First-principles data

Within r2SCAN, tetragonal La₂Co₂GeSi [P4mm] is found to have a net moment of 0.00 μB per atom. Within r2SCAN+rVV10, Ge3MoSe6 [P-1] is found to have a calculated band gap of 0.22 eV. cubic ordered Na₀.₁₂₅Li₀.₈₇₅I [Fm-3m] was studied in r2SCAN, where its shear modulus equals 13 GPa and its Young's modulus equals 32 GPa. Within r2SCAN, cubic Ba₄Be₃Si₂₀ [Pm-3n] is found to have a bulk modulus of 78 GPa. tetragonal Mn₄NiIrAs [P4/mmm] (double counting: fixed, kelvin: 600) was studied in r2SCAN+DMFT at 600 K with a fixed double counting, where its magnetic ions' share of the states at the poorer edge of the gap by DMFT, taken as 0 if there is no gap or a wide band sets it equals 0.00 %. Within r2SCAN, tetragonal CoNi₆Ga [P4/mmm] is found to have an energy above competing phases of 18 meV/atom, a cohesive energy of 4.56 eV/atom and a states at Fermi level of 0.90 per eV per atom. Within r2SCAN, the (20-21) surface of TaNb3Be4B4 [P-6m2] is found to have a surface energy of 3.37 J/m². orthorhombic LuCr₄Si₂ [Pnnm] was studied in r2SCAN (remark: the magnetic order is undecided), where its largest atomic moment equals 2.61 μB, its magnetisation equals 0.08 T and its size of the spin polarisation at Fermi level equals 19 %. tetragonal SiI₄ [I-42m] was studied in diffusion Monte Carlo on cohesion (with LDA's fixed nodes), where its cohesive energy by diffusion Monte Carlo equals 2.41 eV per atom. Experiment gives SiI4 (Pa-3) a cohesive energy of 2.18 eV per atom (heats of formation). Within r2SCAN+rVV10, trigonal HfTaMoSe₆ [P3] is found to have a density of 7.25 g/cm³, an energy above competing phases of 34 meV/atom, a cohesive energy of 5.19 eV/atom and a states at Fermi level of 0.16 per eV per atom. hexagonal CoIr [P-6m2] was studied in r2SCAN, where its volume equals 12.9 Å³ per atom. Within the RPA on formation and cohesion (on r2SCAN's orbitals), tetragonal Sr₂ScO₃ [P4/nmm] is found to have a cohesive energy by the RPA of 5.52 eV per atom and a formation energy by the RPA of -3.13 eV per atom. rhombohedral MgNiFeRuO₆ [R3] was studied in r2SCAN+U, where its bulk modulus equals 182 GPa. Within r2SCAN, TcAs4 [Cc] is found to have a volume of 19.4 Å³ per atom. K8Os3Nb5O24 [Pm-3m] was studied in r2SCAN, by a search for non-collinear orders, where its net moment with spins free to turn equals 0.00 μB per formula unit. triclinic Ti₆Ni₅Ga [P-1] was studied in r2SCAN (remark: the magnetic order is undecided), where its largest atomic moment equals 0.66 μB, its magnetisation equals 0.18 T, its size of the spin polarisation at Fermi level equals 19 % and its lead of parallel spins over the best other order equals 1 meV per magnetic atom. monoclinic Cu₅MoO₄ [P2₁/c] was studied in r2SCAN, where its volume equals 12.0 Å³ per atom. Within r2SCAN, tetragonal Mo₇B₂ [P-4m2] is found to have a density of 9.65 g/cm³, an energy above competing phases of 4 meV/atom, a cohesive energy of 5.98 eV/atom and a states at Fermi level of 0.46 per eV per atom. Within r2SCAN, triclinic Cu₂Ti₂O₅ [P-1] is found to have an energy of formation of -2.35 eV per atom. monoclinic CsRuO₄(O₂)Cl [P2₁] was studied in r2SCAN, where its net moment equals 0.00 μB per atom. Within PBEsol+DMFT at 600 K, Li2AcV2O6 [P4/mmm] (double counting: following, bands: pbesol, kelvin: 600) is found to have a magnetic ions' share of the states at the poorer edge of the gap by DMFT, taken as 0 if there is no gap or a wide band sets it of 0.00 %. rhombohedral TlMg₂RuO₆ [R3] was studied in HSE06, where its largest atomic moment equals 1.57 μB, its magnetisation equals 0.00 T and its lead of parallel spins over the best other order equals -22.7 meV per magnetic atom. Within r2SCAN+D4, trigonal PoTe₂ [P-3m1] is found to have a net moment of 0.00 μB per atom. Within PBEsol+DMFT at 600 K with a fixed double counting, paramagnetic, CoPd2Te2 [Ibam] (double counting: fixed, bands: pbesol, kelvin: 600) is found to have a paramagnet's gap by DMFT of 0.0 eV, a mass enhancement by DMFT of 1.20, an electronic heat capacity coefficient γ by DMFT, per formula unit of 5.7 mJ/(mol K²), a paramagnet's largest lasting local moment along one axis by DMFT of 0.20 μB and a largest instantaneous local moment along one axis by DMFT of 1.41 μB.